Computed values

F at the Σ3(111)[1-10] symmetric tilt CTB of fcc Ir, substituted for Ir, areal solute concentration 3.12 atoms/nm² by r2SCAN + Landauer transport (remark: this method missed its lab check on pure metals' clean boundaries; may not be converged) => specific resistance added to the clean boundary's 0.28 fΩ m², specific resistance 0.378 fΩ m², mean electron reflection probability 41.7 %, Landauer conductance per area 1.102 ×10¹⁵ S/m²
P solute at the Σ = 27 (115)[1-10] symmetrical tilt boundary in face-centred cubic Cu, substituted for Cu, areal solute concentration 3.01 atoms/nm² by LAK + Landauer transport (remark: the same calculation in r2SCAN missed its lab check on pure metals' clean boundaries; may depend on the cell's size; may not be converged; the boundary changed form in its last relaxation) => specific resistance added to the clean boundary's 0.253 fΩ m², specific resistance 0.377 fΩ m², mean electron reflection probability 29.8 %, Landauer conductance per area 0.7909 ×10¹⁵ S/m²
carbon impurity in the Σ = 5 (001) twist grain boundary of bcc tungsten, interstitial dopant, areal concentration 1.0×10¹⁸ m⁻² by r2SCAN + Landauer transport (remark: this method missed its lab check on pure metals' clean boundaries; may not be converged) => specific resistance added to the clean boundary's -0.26 fΩ m², specific resistance 1.75 fΩ m², mean electron reflection probability 60.8 %, Landauer conductance per area 0.3469 ×10¹⁵ S/m²
Co substituting for Ni at the (011) twin boundary in MnP-type NiSi, 3.01 solute atoms per nm² by r2SCAN + Landauer transport (remark: this method missed its lab check on pure metals' clean boundaries; the solute hardly binds there; the solute's site lies off the boundary plane; may not be converged) => specific resistance added to the clean boundary's 1.15 fΩ m², specific resistance 2.99 fΩ m², mean electron reflection probability 62.7 %, Landauer conductance per area 0.2099 ×10¹⁵ S/m²